Calculated properties

Calculations on CdGa4P4Se (space group R3m) with DFT (PBEsol) (remark: without LO-TO splitting) yield a highest-frequency Γ mode without LO–TO splitting of 367 cm^-1.

With hybrid DFT (HSE06), we obtain for LaAgMo2O8 (space group I-4) (at 10 GPa) a computed smallest direct gap of 3.564 eV.

Calculations on AlBN2 (space group Cm) (-0.5% biaxial strain in the (010) plane) with r2SCAN+rVV10 yield an elastic strain energy of 0.821 meV per atom and a mean in-plane stress (negative in compression) of -2.638 GPa.

Calculations on Ca2C4N4Se3S (space group P1) with DFT (r2SCAN) (remark: doubtful: the cell and its end members may not have kept one structure) yield an enthalpy of mixing ΔH_mix from the C2/c end members CaC2N2S2 and CaC2N2Se2 of 1.712 meV per atom.

Calculations on Sc4TiVNi6 (space group C2/m) with DFT (PBEsol) (remark: without LO-TO splitting) yield a highest-frequency Γ mode without LO–TO splitting of 280 cm^-1.

With DFT (PBEsol), we obtain for B1 AgCl a ⟨ε_∞⟩ of 5.522, a static refractive index n(0) averaged over directions of 2.350 and a birefringence Δn (n_e − n_o) of 0.000. Measurements on it find an electronic permittivity of 3.92 (298 K) and a refractive index of 2.096 (chlorargyrite, at 486 nm).

Calculations on BaMg2AsBi (space group P3m1) with TASK yield a harmonic average of the effective mass of holes over crystal directions of 0.293 m_e.

Calculations on RbICl (space group Cm) with HISS yield a computed energy gap of 3.54 eV.

With DFT (PBEsol), we obtain for Sc3TlIn2Te6 (space group C2/m) a K_0 of 38 GPa.

Calculations on SnSi4C5 (space group R3m) with DFT (PBEsol) yield a volume per atom of 11.4 Å³ per atom.

With r2SCAN+SOC, we obtain for GaSi5 (space group P-6m2) a volume per atom of 14.5 Å³ per atom.

With DFT (r2SCAN), we obtain for stannite Cu2HgGeTe4 (space group I-42m) a K_0 of 51 GPa.